Calculated properties

r2SCAN gives the recoil ejection of Mg from the surface of initially bare MgO(100), then modified (O replaced by 2 F: 5.7 per nm²) (kick along the outward normal to the Mg atom, which has 1 Mg-O and 4 Mg-F bonds to the surface and lies 0.16 Å below the highest atom, 1.41 nm² cell at 0 K) a Mg–O bond length to the surface before the recoil of 1.97 Å, a mean Mg-F bond length between it and the substrate before the kick of 1.94 Å, an atoms-in-molecules (AIM) charge on the kicked Mg before the impulse of 1.69 e, an average net atomic charge (Bader) per F atom bonded to it before the recoil is applied of -0.87 e and an average net atomic charge (Bader) per O atom bonded to it before the recoil is applied of -1.65 e.